## NaCuCoS2 (space group P3m1)
DFT (r2SCAN) results
mean atomic volume: 17 Å^3/atom

## KYbV2O7 (space group C2)
DFT (r2SCAN) results
E_form: -2.8 eV/atom

## V2O3F2 (space group Cmmm)
r2SCAN+rVV10 results
calculated bandgap: 0.0 eV

## yttrium oxytungstate (space group Cm)
DFT (r2SCAN) results
shear elastic modulus: 71.8 GPa
elastic modulus: 190 GPa